DFT results

InGaZnO₄ with an amorphous structure, Ga atom (bonded to 4 O; 2.05 Å from the defect) at an O vacancy (charge +2; the missing O was bonded to 2 In, 1 Ga and 1 Zn; nearest metals Ga at 2.1 Å, In at 2.4 Å, Zn at 2.6 Å, In at 2.8 Å and Zn at 3.2 Å)
functional: r2SCAN
remark: such values missed their lab check; a learned potential made the glass; includes a lasting rearrangement of the glass
C_Q(⁷¹Ga): 18.9 MHz
EFG asymmetry parameter η: 0.19